Simulation summary

## trigonal ZrSSe (P3m1), two-dimensional crystal, 3-layer slab
r2SCAN+D3(BJ) results
mean nearest-neighbour distance: 2.606 Å
distance between the outermost atomic planes: 15.06 Å
average spacing between adjacent layers: 6.029 Å

## monoclinic NiCoMn₂P₂ (P2₁/m)
DFT (PBEsol) results
enthalpy of formation: -0.68 eV per atom